Calculated properties

Al2Zn3S5Se [R3, no. 146], +3% isotropic strain within the (0001) plane; r2SCAN; median ħω of optical transitions 6.798 eV; total energy per atom referenced to zero strain 11.23 meV per atom; avg. in-plane stress (+ = tension) 2.821 GPa
C31H19N3 [Cc, no. 9], pressure: 1.5 GPa; HSE06+D3(BJ); electron band mass 4.49 m₀
Hf9Mg2CaP3 [P-3m1, no. 164]; LDA (remark: doubtful: it includes the strain energy of another functional's geometry); formation energy -0.16 eV per atom
Ta3Ba4NaO12 [Im-3m, no. 229]; HSE06; electron band mass 0.77 m₀
Ni3PtFe [Imm2, no. 44]; HSE03; net magnetic moment μ 1.26 μB per atom
Ga2Mn2Y [P4/nmm, no. 129]; r2SCAN; spin polarisation of the electronic states near the Fermi level -7.19 %; largest on-site spin moment 3.696 μB
Sn3Pd4La2Si [P-4m2, no. 115]; HISS; calculated bandgap energy 0.00 eV
TaAsTe [P4/nmm, no. 129], lattice fixed to that of TaAsSe; HSE06; calculated bandgap energy 0.00 eV
MnPt9Au2 [P4/mmm], -0.75% biaxial strain in the (100) plane; PBEsol; volume 15.1 Å3/atom
Nb2FeNi9 [P4/mmm], on the lattice of Zr2FeNi9; HISS; density of electronic states g(E) within roughly 0.4 eV on either side of the Fermi level 0.458 states/eV per atom; spin polarisation of the electronic states near the Fermi level 0.27 %; largest on-site spin moment 3.631 μB
Ga2CuSc2 [Amm2, no. 38]; r2SCAN; formation energy -0.56 eV per atom
BiTi [Pm-3m, no. 221]; PBEsol; density of electronic states g(E) within roughly 0.2 eV on either side of the Fermi level 1.372 states/eV per atom; Fermi-surface average of vF 3.236 10⁵ m/s